Simulation summary

Ba3SiSe (space group P3m1)
functional: PET-OMat-S (machine-learned potential)
average volume per atom: 41 Å3/atom